{"formula": "Cr2As3 (chromium arsenide)", "sg": "C2/m, no. 12", "xc": "r²SCAN", "g(EF) [per eV per atom]": 0.23}
{"formula": "intermetallic Mg8In2Ga", "sg": "Immm, no. 71", "xc": "r²SCAN", "abs. cross section per particle volume (small sphere in water, 400–700 nm) [μm²/μm³]": 6.1, "abs. cross section per particle volume (small sphere in water, 700–1350 nm) [μm²/μm³]": 2.5}
{"formula": "Fe2As3Se", "sg": "Pm, no. 6", "xc": "r²SCAN", "iron 3d density of states at the Fermi energy per eV per iron atom": 0.40, "arsenic 4s density of states at the Fermi energy per eV per arsenic atom": 0.006, "arsenic 4p density of states at the Fermi energy per eV per arsenic atom": 0.078, "selenium 4p density of states at the Fermi energy per eV per selenium atom": 0.082}
{"formula": "intermetallic LaCoNi4", "sg": "Cmmm, no. 65", "xc": "r²SCAN", "Co quadrupolar coupling constant CQ (absolute value) [MHz]": 52.2, "Co NQR frequency ν_NQR (highest line) [MHz]": 11.0}
{"formula": "intermetallic Cu3Al", "sg": "Pm-3n, no. 223", "xc": "r²SCAN", "volume [Å^3/atom]": 12.2}
{"formula": "intermetallic La2Co2Al", "sg": "Cmmm, no. 65", "xc": "r²SCAN", "volume [Å^3/atom]": 22.5}
{"formula": "intermetallic ScNi5", "sg": "F-43m, no. 216", "xc": "r²SCAN", "formation energy per atom [eV per atom]": -0.23}
{"formula": "Sc4Nb2Sn3N3 (scandium niobium tin nitride)", "sg": "C2/c, no. 15", "xc": "r²SCAN", "scandium 3d density of states at the Fermi energy per eV per scandium atom": 0.42, "niobium 4d density of states at the Fermi energy per eV per niobium atom": 0.81, "tin 5s density of states at the Fermi energy per eV per tin atom": 0.023, "tin 5p density of states at the Fermi energy per eV per tin atom": 0.22, "nitrogen 2p density of states at the Fermi energy per eV per nitrogen atom": 0.074}